Q: What does rev-vdW-DF2 give for rock salt nickel hydride (remark: not checked against measurements)?
A: The E_form is -0.03 eV/atom.
Experiment gives it a formation enthalpy of -4.4 kJ/mol.

Task: estimate the r2SCAN+rVV10 result for wurtzite AlN with Ca on 4.17% of the cation sites and O on 4.17% of the anion sites (stress-free, one quasi-random Al46Ca2N46O2 cell) (remark: not checked against measurements).
Answer: cell length a 3.129 Å and cell length c 4.991 Å